First-principles data

1. wurtzite GaN co-doped with Sr (8.33% of cation sites) and Hf (8.33% of cation sites), stress-free, one quasi-random Ga40Sr4Hf4N48 cell, single domain: LDA (remark: the same calculation in r2SCAN+rVV10 missed its lab check) piezoelectric constant d33 5.0 pm/V, piezoelectric constant d31 -2.4 pm/V, piezoelectric constant d15 -4.5 pm/V, piezoelectric constant d33,f of a clamped film (along c) 3.25 pm/V